Within r²SCAN, the W-O pair (W on Cu's site and interstitial O) in cubic Cu (copper) (space group Fm-3m) (108-site cell, d_pair = 1.90 Å, 4 host neighbors in common, CN(O–Cu) = 5) is found to have a minimum O-Cu distance of 1.98 Å.